DFT results

formula; system; method; remark; vertical (-2 → -1) level relative to the valence band maximum of 4H-SiC [eV]; energy gained by relaxing the defect in charge state -1 from the geometry of charge state -2 [eV]; total mass-weighted displacement, -1/-2 [amu^½ Å]
Si vacancy near the interface of SiO₂ on the (11-20) face of 4H-SiC; 0.7 Å deep in the 4H-SiC at interface 1, bonded to 3 C atoms and 1 O atoms; HSE06 hybrid DFT; "one site in one model; one charge is only metastable; the defect moves or rebonds away from this site; includes a wider rearrangement of the stack; its rebonding leaves an atom further out short of a bond; this method missed its lab check; includes rebonding"; 1.78; 1.54; 20.3